According to r2SCAN, Nb$_{4}$Ta$_{5}$Zr (space group P4/mmm, #123) has a DOS at the Fermi level of 1.29 per eV per atom. At the r2SCAN+U shifted to the HSE06 gap level, VNiO$_{3}$ (space group P$\bar{1}$, #2) shows a long-wavelength index of refraction of 2.35, an ε$_{∞}$ of 5.53, a n at 589 nm of 2.47, an optical anisotropy Δn in the long-wavelength limit of 0.235, an optical birefringence at 589 nm of 0.266 and an optical absorption edge at 1 μm⁻¹ (direct transitions only) of 2.76 eV.